r²SCAN gives a neutral Zn vacancy (next to 1 S and 3 Se) in Zn3SSeTe (space group P3m1) (36-atom cell) an average outward displacement of the defect's nearest neighbors of -0.049 Å and a largest atomic shift in the host crystal of 0.163 Å. GGA-PBEsol gives a neutral O vacancy defect (next to 2 Hf and 1 Zr) in ordered Hf₀.₅Zr₀.₂₅Ti₀.₂₅O₂ (space group Pm, #6) (24-atom cell) an average outward displacement of the defect's nearest neighbors of 0.002 Å and a largest atomic shift in the host crystal of 0.090 Å.